DFT results

Within LDA, Pb$_3$AsPO$_8$ [R3m] (under 4 GPa pressure) is found to have an electron effective mass m* of 0.58 mₑ. InSbCl$_3$I$_3$ [P3] was studied in r2SCAN+D3(BJ), where its electron effective mass m* equals 0.73 mₑ.